Computed values

DFT-r2SCAN run on BFe₅Ge₃ (P6₃/mcm, #193) finished: largest site-resolved magnetic moment = 1.80 μB, μ_0M_s = 0.94 T, abs((N_↑ − N_↓)/(N_↑ + N_↓)) at E_F = 34 %, magnetic energy difference ΔE = E_other − E_FM (lowest-energy other order) = 5.6 meV per magnetic atom
r2SCAN+rVV10 run on B₆O₁₂Pu (R-3, #148) (remark: the magnetic order is undecided) finished: largest site-resolved magnetic moment = 2.10 μB, μ_0M_s = 0.10 T, magnetic energy difference ΔE = E_other − E_FM (lowest-energy other order) = 0.0 meV per magnetic atom